DFT results

| Compound | Space group | Case | Method | Result |
|---|---|---|---|---|
| Ba1 Pd2 Sn2 | C2/m | +0.8% uniaxial strain along [100] | PBEsol | DOS near EF (about ±0.2 eV) 0.551 states/eV per atom; strain energy per atom 0.179 meV atom⁻¹; uniaxial stress (+ tensile, − compressive) 0.381 GPa |
| Ag2 Nb1 | P6/mmm | at 12 GPa | HSE06 | DOS near EF (about ±0.2 eV) 0.188 states/eV per atom; average band velocity magnitude at EF 7.139 10⁵ m/s |
| Ba1 In1 Pt4 | F-43m | - | HSE06 | DOS near EF (about ±0.2 eV) 0.263 states/eV per atom |
| Mo2 Pb1 Sn3 | Fmm2 | - | BEEF-vdW | DOS near EF (about ±0.2 eV) 0.536 states/eV per atom |